Calculated properties

* Cu(111) with adsorbed cyclo-CH(O)CHCHCHCH: RPBE//rev-vdW-DF2 (remark: the same calculation in rev-vdW-DF2 missed its lab check) reaction energy to form it from the gases H2O, CH4 and H2 8.66 eV